DFT results

| Formula | Case | Theory | Wavenumber ν̃ of the lowest of three localised nitrogen vibrations in a static lattice [cm-1] | Wavenumber ν̃ of the second highest of three localised nitrogen vibrations in a static lattice [cm-1] | Highest of the three vibrational frequencies of N (host atoms fixed) [cm-1] |
|---|---|---|---|---|---|
| N at a subsurface interstitial site of the Ni/Si-terminated NiSi(010) surface | axes b < a < c, weakest-bound N of an adlayer of 10.4 atoms/nm² (6 per cell) moved below the surface to its most stable site 2.15 to 4.3 Å deep, other N atoms left on the surface | rev-vdW-DF2 | 505 | 557 | 662 |